Simulation summary

- pair of bare Cu(111) and, as its reference, amorphous HfO₂ with 6.7 OH/nm², initial uptake of MoO2Cl2 with no inhibitor, precursor at 10 Pa: transition-state theory on rev-vdW-DF2//r2SCAN+rVV10 (no better than guessing on published processes) (remark: this method missed its lab check on sticking probabilities; first steps on ideal surfaces, not a film's selectivity; one patch of a glass that a learned potential made; the limits are for a further step that takes 1 s or no time; this approach missed its lab check on selectivity) lower bound on the orders of magnitude by which uptake is faster on Cu(111) than on HfO₂ at 250 °C -6.0, lower bound on the orders of magnitude by which uptake is faster on Cu(111) than on HfO₂ at 400 °C -8.4, lower bound on the orders of magnitude by which uptake is faster on Cu(111) than on HfO₂ at 550 °C -9.5, maximum log10 ratio of uptake rates, Cu(111) over HfO₂, at 250 °C (upper bound) 0.0, maximum log10 ratio of uptake rates, Cu(111) over HfO₂, at 400 °C (upper bound) -0.1, maximum log10 ratio of uptake rates, Cu(111) over HfO₂, at 550 °C (upper bound) -0.1